DFT results

LC-ωPBE-D3(BJ)/SMD//B3LYP-D4 run on wet chemical oxidation of the In-N bond in InN (cluster model InCl₂(H₂O)-NH₂) by aqueous Br₂, 3 further explicit waters, etchant at 1 mol/L (remark: this method missed its lab check; includes the metal's uptake of water; the metal may hold too few waters) finished: Gibbs energy of the reactant complex relative to the separated reactants (25 °C) = 17.8 kJ/mol, Gibbs energy of the product complex relative to the separated reactants (25 °C) = -26.6 kJ/mol